Crystal  Symmetry  Theory  Result
N4 Ru1 Zr4  #87  r2SCAN meta-GGA  volume 13 Å³ per atom
Fe2 N1 Ni1 Zn1  #123  DFT-LDA  theoretical band gap 0.0 eV
Al4 As1 B1 N4  #160  r2SCAN+rVV10  density of states within about 0.2 eV of the Fermi level 0.082 states/eV per atom
CaNi4Sb2  R-3m  DFT (PBEsol)  formation energy -0.4 eV per atom